Calculated properties

## SrPbSn2O6 in R3
r2SCAN+rVV10 results
electron band mass: 0.61 mₑ

## Mg5CdO6 in P-6m2, keeping the Mg5ZnO6 lattice
HSE06 results
calculated minimum direct band gap: 3.389 eV
median ħω of optical transitions: 12.56 eV

## InGa3P2Sb2 in P-4m2
LDA results
heat of formation: -0.17 eV/atom

## Li2Cd2PSb in R3m
r2SCAN results
elastic stiffness coefficient c33: 98.92 GPa
elastic stiffness coefficient c44: 29.72 GPa
Poisson's ratio (Hill): 0.245
aggregate compressional wave velocity VP: 4.224 km s⁻¹
S-wave velocity of the polycrystalline material: 2.456 km s⁻¹
elastic-constant Debye temperature TD: 290.4 K

## Ga2BNP2 in Cm
PBEsol results
remark: doubtful: the gap is so narrow that the bands may be inverted
hole conductivity effective mass (directional harmonic mean): 0.281 mₑ

## SnGeSeTe in P21/m
AK13 results
remark: doubtful
one-third of the trace of the high-frequency dielectric tensor: 14.23
n_avg (long-wavelength limit, mean over directions): 3.773

## tetragonal iron disilicide, -2.4% biaxial (001) strain at constant perpendicular cell length
SG4 results
remark: without LO-TO splitting
highest optical phonon frequency at Γ: 577 cm^-1

## CaThIBr5 in P1
rVV10 results
K0: 18 GPa

## KRbAuBr3Cl in Pm
PBEsol results
electronic density of states near the Fermi level (within about 0.2 eV): 0.382 states/eV per atom

## PtPdGeSi in Pmn21
PBEsol results
electron-phonon resistivity at 300 K: 21.8 μΩ cm

## RbAg3Mg4Sb4 in I4mm
PBEsol results
atomic volume: 29.9 A^3/atom

## Ga3B4P7 in I-4m2, 6 GPa
HSE06 results
atomic volume: 14.4 A^3/atom